Simulation summary

At the r2SCAN level, NaErWMoO$_{8}$ (space group No. 82) shows a hole effective mass m$_{h}$* in the (001) plane of 2.5 m_e and a m$_{h}$* along c of 13 m_e.
According to r2SCAN+rVV10, In$_{4}$AlS$_{6}$ (space group No. 9) has a 5s-projected electron count per In site in the occupied bands of 1.2, an indium 5s band centre (filled states only, Fermi level at zero) of -5.69 eV, a 5p-projected electron count per In site in the occupied bands of 1.4, a 3p-projected electron count per Al site in the occupied bands of 1.6, a 3p-projected electron count per S site in the occupied bands of 4.6 and a sulfur 3p band centre (filled states only, Fermi level at zero) of -3.88 eV.